First-principles data

B23HNb11V [P1] (element: H) was studied in r2SCAN, harmonic, where its square root of the one-axis MSD of hydrogen atoms at 298 K calculated with the r²SCAN functional equals 0.135 Å.